DFT results

Calculations on MgHg2Se3 in Cm with r²SCAN yield a volume of 28.4 Å³ per atom.
Calculations on Sc3InGaN5 (010) in Imm2 (9.0 Å thick layer) with HISS yield an ionization potential of 4.84 eV.
Calculations on Sc3RuRh2Ga3 in P-62m with r²SCAN yield a lattice constant a of 7.303 Å and a lattice constant c of 3.204 Å.
With HSE, we obtain for Hf3Ni2Si4 in C2/m (remark: doubtful: it includes the strain energy of another functional's geometry) a formation energy of -0.83 eV per atom.